hydroxylated hexagonal-phase La2O3 (0001) (OH coverage = 10.0 nm⁻²), reaction O-H* + Si2Cl6 → O-Si(SiCl3)Cl2* + HCl (first ligand exchange; SiCl3 = trichlorosilyl), 1.20 nm² cell
functional: r2SCAN+rVV10
remark: this method missed its lab check on barriers; a higher saddle may lie on the way; a lower path may exist; the path ends above the lowest product, and the step's own rise may be far lower; the products lie above the transition state; the saddle covers only part of the step; the saddle may be that of another motion
Ea,overall incl. desorption (largest energy increase from any state to a later one): 1.81 eV

fluorinated α-Al2O3(0001) with 10.2×10¹⁴ F/cm², ligand transfer F* + GaCl3 → Cl* + GaFCl2, which hands Cl to a top Al atom (originally bonded to 2 O and 2 F), 1.37 nm² cell
functional: HSE06-D3(BJ)//r2SCAN+rVV10
remark: r2SCAN+rVV10 missed its lab check on barriers; a higher saddle may lie on the way; a more strongly bound state lies off this path; the starting site has a lower form
Ea,overall (largest rise from any state to a later one, incl. desorption): 1.67 eV

α-cristobalite SiO2(101) slab with 4.9 single Si–OH groups per square nanometer of surface, reaction O-SiH3* + OH → O-SiH2* + H2O (hydrogen abstraction by a radical; following O-H* + SiH3(NiPr2) → O-SiH3* + HNiPr2; the grafted Si is bonded to one O of the surface), 1.63 nm² cell
functional: RPBE//r2SCAN+rVV10
remark: not checked against measurements; no saddle was found
overall ΔE‡ including the desorption step (greatest rise from any state to any that follows it): 0.27 eV